Relaxed structures from a DFT study of these cases:
- a Ge dangling bond (backed by three O) with added Cl near the interface of nitrided GeO2 on Ge(001)
- a Ge dangling bond (backed by three O) near the interface of nitrided GeO2 on Ge(001)

They can include metastable forms and reference structures, such as a clean host or a free molecule. Learned potentials proposed many of the starting structures, and made any amorphous part.

A periodic cell (ClGe125H3N8O56), relaxed in r2SCAN:
193
Lattice="11.3532 0 0 0 11.3532 0 0.4159 -0.037 28.0251" pbc="T T T"
O 5.491 0.08 0.222
O 5.676 5.449 0.187
O 0.147 6.173 0.243
Ge 1.194 0.917 0.844
Ge 6.956 6.545 0.803
Ge 4.517 10.037 0.776
Ge 10.649 10.576 0.948
Ge 4.481 4.386 0.993
Ge 1.511 7.068 1.045
Ge 9.57 3.578 1.081
Ge 7.718 1.942 1.232
Ge 5.892 8.45 2.07
Ge 0.182 2.72 2.212
Ge 2.946 11.25 2.245
Ge 8.805 0.06 2.319
Ge 8.624 5.527 2.268
Ge 0.163 8.678 2.256
Ge 5.811 2.847 2.391
Ge 2.961 5.659 2.387
Ge 10.068 7.099 3.558
Ge 7.321 9.868 3.552
Ge 4.374 1.344 3.658
Ge 1.549 4.163 3.675
Ge 4.446 7.144 3.66
Ge 10.159 1.424 3.816
Ge 7.214 4.266 3.828
Ge 1.605 9.905 3.79
Ge 0.131 5.656 5.021
Ge 5.864 11.277 5.011
Ge 2.975 2.77 5.105
Ge 3.038 8.489 5.143
Ge 8.678 8.478 5.055
Ge 8.682 2.834 5.168
Ge 5.815 5.732 5.152
Ge 0.196 11.339 5.188
Ge 7.252 1.356 6.49
Ge 4.391 4.238 6.498
Ge 10.095 4.282 6.532
Ge 1.581 7.029 6.485
Ge 7.259 7.127 6.543
Ge 4.458 9.923 6.522
Ge 10.096 9.892 6.516
Ge 1.586 1.404 6.591
Ge 5.829 2.805 7.884
Ge 2.985 5.637 7.945
Ge 8.681 5.697 7.932
Ge 0.176 8.465 7.902
Ge 3.028 11.326 7.942
Ge 8.676 11.322 7.931
Ge 0.152 2.849 7.959
Ge 5.842 8.517 7.974
Ge 4.425 1.405 9.335
Ge 7.239 4.255 9.291
Ge 10.111 7.092 9.349
Ge 1.607 9.873 9.33
Ge 10.076 1.415 9.37
Ge 1.576 4.238 9.386
Ge 4.406 7.072 9.376
Ge 7.271 9.932 9.372
Ge 5.84 0.006 10.75
Ge 8.629 2.885 10.749
Ge 0.178 11.293 10.72
Ge 3.008 2.798 10.763
Ge 5.847 5.639 10.763
Ge 0.169 5.689 10.77
Ge 2.998 8.488 10.823
Ge 8.69 8.501 10.759
Ge 1.605 1.33 12.145
Ge 7.182 1.483 12.155
Ge 4.425 4.211 12.18
Ge 10.051 4.327 12.163
Ge 7.278 7.079 12.173
Ge 4.471 9.933 12.199
Ge 10.121 9.894 12.169
Ge 1.564 7.059 12.252
Ge 8.664 0.059 13.422
Ge 11.461 2.788 13.402
Ge 3.029 5.596 13.603
Ge 5.896 8.494 13.607
Ge 3.065 11.331 13.635
Ge 5.76 2.813 13.698
Ge 8.684 5.762 13.683
Ge 11.461 8.459 13.681
Ge 10.033 1.455 14.845
Ge 1.503 4.097 14.844
Ge 7.342 10.043 14.901
Ge 7.27 4.25 14.999
Ge 4.461 7.055 14.994
Ge 1.625 9.888 14.983
Ge 4.361 1.38 15.232
Ge 9.975 7.214 15.297
Ge 11.543 0.091 16.142
Ge 0.317 5.686 16.235
Ge 8.716 2.859 16.331
Ge 2.741 8.131 16.329
Ge 6.022 5.806 16.408
Ge 2.504 2.554 16.49
O 1.678 6.752 16.54
Ge 9.028 9.281 16.516
Ge 5.949 11.284 16.478
O 7.247 7.018 16.932
N 1.188 1.347 17.166
H 9.651 3.689 17.202
N 10.434 10.331 17.188
O 4.924 10.143 17.387
Ge 7.216 1.6 17.761
O 11.518 4.767 17.781
O 5.7 2.516 18.01
N 2.951 3.643 17.971
O 5.366 5.294 17.972
O 3.14 8.228 18.042
N 8.042 9.418 18.12
Ge 7.3 7.798 18.52
Ge 4.68 3.805 18.582
Ge 4.51 9.044 18.691
Ge 1.514 0.68 18.822
Ge 1.553 4.468 18.834
Ge 11.089 9.641 18.783
O 1.36 10.278 18.807
O 11.205 7.9 18.868
O 3.182 0.988 19.206
O 5.708 7.885 19.186
N 8.187 1.157 19.311
Ge 8.421 10.654 19.482
O 1.898 6.016 19.561
O 8.347 6.921 19.572
O 8.504 4.062 19.786
O 0.356 1.008 20.085
O 10.015 10.198 20.066
Ge 0.5 6.887 20.152
O 4.102 9.759 20.212
O 1.047 3.599 20.256
O 4.799 3.839 20.331
Ge 3.889 0.073 20.533
Ge 8.43 2.488 20.615
Ge 8.871 5.606 20.558
O 5.375 0.948 20.72
O 7.215 10.173 20.65
O 10.592 5.824 20.769
Ge 11.618 2.362 21.174
Ge 5.367 2.563 21.396
O 1.141 7.845 21.451
O 9.91 2.458 21.578
O 7.081 2.701 21.761
O 2.796 0.18 21.874
O 8.075 5.668 22.122
Ge 7.379 10.019 22.366
O 8.175 8.486 22.566
O 1.179 2.274 22.682
O 4.185 2.587 22.713
Ge 2.762 1.555 22.956
O 5.713 7.143 22.964
Ge 7.448 6.988 23.076
Ge 1.51 7.385 23.089
O 8.377 11.279 23.064
Cl 5.423 10.213 23.181
O 1.609 5.609 23.286
O 3.07 8.04 23.537
O 11.549 8.222 23.911
Ge 4.494 7.26 24.21
O 2.973 0.846 24.53
O 4.181 5.571 24.586
Ge 2.511 5.085 24.733
Ge 8.642 -0.011 24.808
O 7.789 6.875 24.763
O 9.445 1.5 25.183
O 2.597 3.411 25.24
Ge 11.116 9.312 25.201
O 9.436 9.824 25.215
O 0.49 10.913 25.197
H 7.159 4.067 25.297
N 8.133 4.177 25.554
O 7.047 11.257 25.562
O 10.373 5.845 25.692
O 4.935 8.07 25.707
Ge 2.08 -0.01 25.765
Ge 8.63 5.871 25.895
O 1.821 6.199 25.88
O 5.047 1.881 26.133
O 2.704 9.747 26.064
Ge 8.905 2.742 26.332
Ge 3.448 2.529 26.553
Ge 11.643 6.598 26.597
O 11.407 8.346 26.642
Ge 6.369 0.931 26.812
Ge 3.918 8.823 26.936
N 2.28 1.198 27.124
O 10.222 3.395 27.31
N 7.735 1.912 27.45
O 8.365 6.768 27.385
H 10.468 10.27 27.604
O 3.725 3.69 27.836
O 3.097 7.566 27.857
